Task: estimate the HSE06+D3 result for 1T-PtS2 (space group P-3m1) (-1.5% biaxial strain in the (10-10) plane).
Answer: lattice constant c 5.095 Å, crystal density 7.890 g/cm³, mean nearest-neighbour (NN) spacing 2.363 Å, shortest S–neighbor distance in the first coordination shell 2.363 Å and distance from S to its farthest first-shell neighbor 2.372 Å
Measurements on unstrained PtS2 (CdI2 type, P-3m1) find a = 3.544, c = 5.029 Å. Measurements on unstrained PtS2 (hexagonal, P-3m1) find a density of 7.66 g/cm³ (powder).

Task: estimate the r2SCAN+D3(BJ) result for Zr<sub>2</sub>Ti<sub>2</sub>Se<sub>3</sub>S<sub>5</sub> (space group Cm, #8).
Answer: formation energy -1.59 eV per atom

Q: What does DFT (r2SCAN) give for Ta<sub>4</sub>Nb<sub>4</sub>NiPd<sub>3</sub> (space group I4mm, #107)?
A: The theoretical energy band gap is 0.00 eV.

Task: estimate the mBJ result for Mg<sub>3</sub>ZnO<sub>4</sub> (space group Pmm2, #25) (at p = 16 GPa).
Answer: theoretical energy band gap 4.03 eV

Q: What does hybrid DFT (HSE06) give for La<sub>3</sub>TlIn (space group Imm2, #44)?
A: The theoretical energy band gap is 0.00 eV.

Q: What does DFT (PBEsol) give for CaTiPt<sub>2</sub>Ga (space group I-4m2, #119)?
A: The electronic density of states near the Fermi level (within about 0.2 eV) is 0.885 states/eV per atom.

Task: estimate the DFT (PBEsol) result for ZnInF<sub>5</sub> (space group C2/c, #15).
Answer: elastic Debye temperature θ<sub>D</sub> 363.7 K

Task: estimate the TASK result for Zn<sub>2</sub>HfO<sub>4</sub> (space group Imma, #74).
Answer: hole effective mass m<sub>h</sub>* harmonically averaged over directions 1.456 m0